DFT results

Formula & Space group & Case & Method & Remark & Result & expt. \\
\hline
TiPt$_6$Pd & P4/mmm, #123 & at 15 GPa & EAM (force field) & - & volume per atom 14 A^3/atom & - \\
RbHgBiBr$_3$Cl$_3$ & P1, #1 & - & SOGGA & - & mean electronic dielectric constant ε$_∞$ 3.451; long-wavelength refractive index n$_∞$ averaged over polarisation directions 1.858 & - \\
KSr$_2$O$_6$I & R-3, #148 & - & GGA-PBEsol & - & static dielectric constant 10 & - \\
CaFeF$_6$ & R-3, #148 & - & CHGNet 0.3.0 (machine-learned potential) & - & lowest q = 0 optical phonon frequency ν$_{opt}$ (minus sign if imaginary) 71.02 1/cm & - \\
NaLi$_2$Sb & Amm2, #38 & - & CAM-B3LYP & - & volume per atom 30 A^3/atom & - \\
AgAuAlGaSe$_4$ & I-4, #82 & - & HISS+SOC & - & volume per atom 24 A^3/atom & - \\
MgGeBi$_2$ & I-42d, #122 & - & PET-OMat-S (machine-learned potential) & - & lowest q = 0 optical phonon frequency ν$_{opt}$ (minus sign if imaginary) 13.83 1/cm & - \\
MgHf$_2$C & R-3m, #166 & - & r²SCAN & - & volume per atom 18 A^3/atom & - \\
triclinic Al2MgSeSTe2 & P1, no. 1 & - & LDA & - & volume per atom 27 A^3/atom & - \\
Y2NiZn & P4/mmm & on the lattice of Y2AuZn & PBEsol+DMFT & - & largest screened d-shell local moment in the paramagnetic phase 0.100 Bohr magnetons; largest instantaneous d-shell moment m$_{inst}$ 1.024 Bohr magnetons; mass enhancement m*/m 1.133 & - \\
Hf2GeS4Se2 & Cm & - & HSE06+D3(BJ) & - & electron effective mass m* 0.52 m₀ & - \\
TiAuIn$_2$ & P4/mmm, #123 & - & r²SCAN & - & ρ(300 K) 23 uOhm cm & - \\
MgCuAl & P-62m, #189 & - & r²SCAN & - & calculated band gap 0.0 eV & - \\
Ba$_4$Pd$_3$PtTe$_4$ & C2, #5 & - & HISS & - & volume per atom 29 A^3/atom & - \\
Sc3Pd2Au & P4/mmm & - & LDA & - & formation energy per atom -0.9 eV per atom & - \\
AgCuGa$_2$Te$_3$S & Cm, #8 & +3% biaxial strain in the (001) plane & HISS & - & calculated direct band gap 0.798 eV; energy relative to the unstrained structure 10.50 meV per atom; average in-plane stress (σ$_{xx}$ + σ$_{yy}$)/2 (tensile > 0) 2.112 GPa & - \\
W$_2$GeP & P4mm, #99 & - & HSE06 & - & volume per atom 14 A^3/atom & - \\
Pd2AuSn & Fm-3m & - & MACE-MPA-0 (machine-learned potential) & - & volume per atom 17 A^3/atom & - \\
Ta$_3$AlC & Cmcm, #63 & on the lattice of Ta3GaC & GGA-PBEsol & - & calculated band gap 0.0 eV & - \\
BiSb3O8 & C2 & +3% biaxial strain in the (001) plane & HSE06 & - & calculated band gap 3.5 eV & - \\
Cd3BeN2O & P4/mmm & - & HSE06 & doubtful: it includes the strain energy of another functional's geometry & formation energy per atom -0.1 eV per atom & - \\
V4Cr & R-3m & +2.25% shear strain between [11-20] and [0001] & r²SCAN & - & average nearest-neighbor distance 2.499 Å; shortest V–neighbor distance in the first coordination shell 2.484 Å; distance from V to its farthest first-shell neighbor 2.958 Å & - \\
Ba$_2$Ca$_2$GaSn & P-1, #2 & - & HSE06 & - & volume per atom 38 A^3/atom & - \\
ScTi$_2$B$_6$ & P6/mmm, #191 & - & GGA-PBEsol & - & formation energy per atom -1.0 eV per atom & - \\
Y$_2$Au$_2$Te & Amm2, #38 & - & LDA & - & calculated band gap 0.0 eV & - \\
ZrCoNiSi$_2$ & I-4m2, #119 & - & r²SCAN & - & magnetic moment per atom 0.3 μB/atom & - \\
SrMoF$_6$ & P312, #149 & - & AM05 & - & bulk modulus B$_0$ 30 GPa & - \\
Li$_3$N & Pm-3m, #221 & - & DD-r²SCANH & - & calculated band gap 2.2 eV & Li3N (P6/mmm): band gap 2.2 eV (300 K) \\
Mg$_2$HgN$_2$ & C2/m, #12 & - & HSE06 & doubtful & direction-averaged hole mass m$_h$ (harmonic mean) 1.058 m₀ & - \\
ScCuRhSi$_2$ & I-4m2, #119 & - & rSCAN & - & DOS near E$_F$ (about ±0.2 eV) 0.596 states/eV per atom & - \\
In$_2$Ga$_3$AsBi$_4$ & Imm2, #44 & - & r²SCAN+rVV10 & - & DOS near E$_F$ (about ±0.2 eV) 0.077 states/eV per atom & - \\
ordered HgSe$_{0.5}$Te$_{0.5}$ & I-42d, #122 & - & GGA-PBEsol & - & lowest q = 0 optical phonon frequency ν$_{opt}$ (minus sign if imaginary) 18.99 1/cm & - \\